Calculated properties

When cubic titanium disulfide is calculated with HSEsol, the calculated smallest direct gap is 0.164 eV. We ran LDA on In2NAs (P3m1, No. 156) ((10-10) in-plane biaxial strain of +3%) and found that its volume is 21.5 Å³/atom. When CaSr2As2 (P-3m1, No. 164) is calculated with PET-MAD-S 1.6 (machine-learned potential) (remark: without LO-TO splitting), the top optical phonon is 176 cm-1. We ran PBE0 on LaGaOSe2 (Aem2, No. 39) and found that its calculated smallest direct gap is 2.780 eV. When TaVIr2O8 (Immm, No. 71) ((001) in-plane biaxial strain of +1%) is calculated with r2SCAN+rVV10, the density of states within about 0.4 eV of the Fermi level is 0.309 states/eV per atom, the spin polarisation near the Fermi level is 29.53 % and the largest spin moment on one atom is 1.126 μB. We ran LDA on TiCu3 (Pm-3m, No. 221) and found that its net moment is 0.02 μB/atom. When SrAl4O7 (C2/c) (-1% uniaxial strain along [010]) is calculated with PBEsol (remark: without LO-TO splitting), the top optical phonon is 944 cm-1. When Co4P4SeS3 (R3, No. 146) is calculated with HSE06, the energy of formation is -0.56 eV/atom. When Sc3Au (Pm-3n) is calculated with r2SCAN, the energy of formation is -0.39 eV/atom. When Sc2GaN3 (C2/c) is calculated with HSE06, the mean distance from the Ga site to its 6 nearest neighbours is 2.184 Å. When Sr3Sc2O5Te (P4/mmm, No. 123) is calculated with LDA, the energy of formation is -3.26 eV/atom. When Ti3ReNi2 (P4/mmm, No. 123) (-3% [100] uniaxial strain) is calculated with r2SCAN+rVV10 (remark: doubtful), the energy relative to the unstrained cell is 7.779 meV/atom. When HfV3N4 (Pmm2) is calculated with PBEsol, the density of states within about 0.2 eV of the Fermi level is 0.529 states/eV per atom, the shear modulus (Hill average) is 184.8 GPa, the Young's modulus (Hill average) is 465.0 GPa, the Poisson's ratio (Hill average) is 0.258, the longitudinal speed of sound in a polycrystal is 8.018 km/s and the transverse speed of sound in a polycrystal is 4.580 km/s. We ran SCAN+rVV10 on CuHgGaTe3 (Cm, No. 8) (remark: doubtful: it includes the strain energy of another functional's geometry) and found that its energy of formation is -0.21 eV/atom. We ran r2SCAN on LaInOSe2 (P4/nmm) and found that its volume is 23.1 Å³/atom. When Sr3ZnO (Pm-3m, No. 221) (cell parameters taken from Ca3ZnO) is calculated with SCAN, the density of states within about 0.2 eV of the Fermi level is 0.822 states/eV per atom.